Ni₂CuAl (100) surface (space group I4/mmm, tetragonal), 9.3 Å thick film by DFT (r2SCAN) => average nearest-neighbour interatomic distance 2.437 Å, vertical distance between the film's topmost and bottommost nuclei 7.490 Å, closest atom–atom distance 2.399 Å
MnPtF₆ (101̄0) surface (space group R3̄, rhombohedral), 7.6 Å thick film by DFT (r2SCAN) (remark: not the ground state) => average nearest-neighbour interatomic distance 1.895 Å, vertical distance between the film's topmost and bottommost nuclei 8.506 Å, closest atom–atom distance 1.722 Å
Sc₄PdGa₃ (110) surface (space group P4/mmm, tetragonal), 7.0 Å thick film by DFT (r2SCAN) => average nearest-neighbour interatomic distance 2.840 Å, vertical distance between the film's topmost and bottommost nuclei 5.055 Å, closest atom–atom distance 2.644 Å
AgIn₂AsSe₂ (100) surface (space group I4̄m2, tetragonal), 10.7 Å thick film by DFT (r2SCAN) => average nearest-neighbour interatomic distance 2.600 Å, vertical distance between the film's topmost and bottommost nuclei 9.380 Å, closest atom–atom distance 2.511 Å
Ag₈Al (001) surface (space group I4/mmm, tetragonal), 8.1 Å thick film by DFT (r2SCAN) => average nearest-neighbour interatomic distance 2.811 Å, vertical distance between the film's topmost and bottommost nuclei 6.106 Å, closest atom–atom distance 2.800 Å
CrRu₅ (010) surface (space group Cm, monoclinic), 5.3 Å thick film by DFT-PBEsol => average nearest-neighbour interatomic distance 2.442 Å, vertical distance between the film's topmost and bottommost nuclei 3.818 Å, closest atom–atom distance 2.336 Å
LiBaBi (112̄0) surface (space group P6₃/mmc, hexagonal), 5.0 Å thick film by hybrid DFT (HSE06) => average nearest-neighbour interatomic distance 2.963 Å, vertical distance between the film's topmost and bottommost nuclei 2.696 Å, closest atom–atom distance 2.696 Å
La₂Pd₄P₃ (100) surface (space group I4̄m2, tetragonal), 4.2 Å thick film by DFT (r2SCAN) => average nearest-neighbour interatomic distance 2.511 Å, vertical distance between the film's topmost and bottommost nuclei 2.322 Å, closest atom–atom distance 2.328 Å